Calculated properties

At the DFT (r2SCAN) level, Ti8FeRh3 (space group P4/mmm, no. 123) (remark: the magnetic order is undecided) shows a largest atom-resolved magnetic moment of 0.90 μ_B, a saturation magnetic polarisation J_s of 0.01 T, an absolute DOS spin polarization at E_F of 6 % and an energy advantage of parallel spin alignment over the best alternative arrangement of 0.0 meV per magnetic atom. At the DFT (r2SCAN) level, FeThN2 (space group P4/mmm, no. 123) shows a largest atom-resolved magnetic moment of 2.46 μ_B, a saturation magnetic polarisation J_s of 0.61 T, an absolute DOS spin polarization at E_F of 38 % and an energy advantage of parallel spin alignment over the best alternative arrangement of 23 meV per magnetic atom. According to r2SCAN+U, MnPdF6 (space group R-3) has a largest atom-resolved magnetic moment of 2.55 μ_B, a saturation magnetic polarisation J_s of 0.00 T and an energy advantage of parallel spin alignment over the best alternative arrangement of -1 meV per magnetic atom. At the r2SCAN+D4 level, NbTe2 (space group P-3m1) shows a largest atom-resolved magnetic moment of 0.65 μ_B, a saturation magnetic polarisation J_s of 0.00 T, an absolute DOS spin polarization at E_F of 0.0 % and an energy advantage of parallel spin alignment over the best alternative arrangement of 0.0 meV per magnetic atom. According to DFT (r2SCAN), YCo4P2 (space group P42/mnm, no. 136) (remark: the magnetic order is undecided) has a largest atom-resolved magnetic moment of 1.50 μ_B, a saturation magnetic polarisation J_s of 0.72 T, an absolute DOS spin polarization at E_F of 11 % and an energy advantage of parallel spin alignment over the best alternative arrangement of 3 meV per magnetic atom. At the r2SCAN+U level, K2MnCl6 (space group Fm-3m) shows a largest atom-resolved magnetic moment of 3.17 μ_B, a saturation magnetic polarisation J_s of 0.00 T and an energy advantage of parallel spin alignment over the best alternative arrangement of -4 meV per magnetic atom. At the DFT (r2SCAN) level, GdMgTl (space group P63mc) shows a largest atom-resolved magnetic moment of 7.31 μ_B, a saturation magnetic polarisation J_s of 0.00 T, an absolute DOS spin polarization at E_F of 0.0 % and an energy advantage of parallel spin alignment over the best alternative arrangement of -17 meV per magnetic atom. At the DFT (r2SCAN) level, ZnFeCrO4 (space group P-4m2, no. 115) shows a largest atom-resolved magnetic moment of 3.90 μ_B, a saturation magnetic polarisation J_s of 0.00 T and an energy advantage of parallel spin alignment over the best alternative arrangement of -52 meV per magnetic atom. According to r2SCAN+rVV10, TaVO4 (space group P21212, no. 18) has a largest atom-resolved magnetic moment of 1.48 μ_B, a saturation magnetic polarisation J_s of 0.00 T and an energy advantage of parallel spin alignment over the best alternative arrangement of -1.1 meV per magnetic atom. According to r2SCAN+U, K3V4F13 (space group I4/mmm, no. 139) has a largest atom-resolved magnetic moment of 2.20 μ_B, a saturation magnetic polarisation J_s of 0.00 T and an energy advantage of parallel spin alignment over the best alternative arrangement of -20 meV per magnetic atom. According to r2SCAN+rVV10, Ba2EuO3 (space group P-3m1, no. 164) has a largest atom-resolved magnetic moment of 6.57 μ_B, a saturation magnetic polarisation J_s of 0.00 T, an absolute DOS spin polarization at E_F of 0.0 % and an energy advantage of parallel spin alignment over the best alternative arrangement of -5 meV per magnetic atom. At the hybrid DFT (HSE06) level, RbAgPd2F6 (space group R32) shows a largest atom-resolved magnetic moment of 1.39 μ_B, a saturation magnetic polarisation J_s of 0.00 T and an energy advantage of parallel spin alignment over the best alternative arrangement of -191 meV per magnetic atom. At the DFT (r2SCAN) level, GdRh4B4 (space group P42/nmc, no. 137) shows a largest atom-resolved magnetic moment of 7.03 μ_B, a saturation magnetic polarisation J_s of 0.80 T, an absolute DOS spin polarization at E_F of 1 % and an energy advantage of parallel spin alignment over the best alternative arrangement of 3 meV per magnetic atom. At the r2SCAN+U level, RaVN2F4 (space group I-4m2, no. 119) shows a largest atom-resolved magnetic moment of 1.86 μ_B, a saturation magnetic polarisation J_s of 0.00 T and an energy advantage of parallel spin alignment over the best alternative arrangement of -74 meV per magnetic atom. According to DFT (r2SCAN), Ce2Co5B2 (space group R-3m, no. 166) has a largest atom-resolved magnetic moment of 1.14 μ_B, a saturation magnetic polarisation J_s of 0.06 T and an absolute DOS spin polarization at E_F of 11 %. According to r2SCAN+rVV10, MnTh2N2 (space group I4/mmm, no. 139) has a largest atom-resolved magnetic moment of 4.86 μ_B, a saturation magnetic polarisation J_s of 0.00 T, an absolute DOS spin polarization at E_F of 0.0 % and an energy advantage of parallel spin alignment over the best alternative arrangement of -36 meV per magnetic atom.